First-principles data

Within DFT-r2SCAN, the (0001) surface of Ta3Ga2N2 [P-6m2] is found to have a meta-GGA (r2SCAN) adsorption energy for *H of -0.46 eV.
Within DFT-r2SCAN, the (100) facet of UBC (uranium borocarbide) [No. 19] is found to have a meta-GGA (r2SCAN) adsorption energy for *H of -0.92 eV.
Within DFT-r2SCAN, a (001)-oriented NiCu2Be2 surface [No. 123] is found to have a meta-GGA (r2SCAN) adsorption energy for *H of -0.29 eV, a *CH3 adsorption energy ΔE from r2SCAN of 0.72 eV and an atomic hydrogen adsorption energy minus CH3 adsorption energy from the r²SCAN meta-GGA of -1.01 eV.
a (001)-oriented VMnAu2 surface [No. 99] (slab: large) was studied in DFT-r2SCAN, where its meta-GGA (r2SCAN) adsorption energy for *H equals -0.22 eV, its meta-GGA (r2SCAN) adsorption energy for *O equals 0.22 eV and its r²SCAN adsorption energy difference ΔE_H* − ΔE_O* equals -0.44 eV.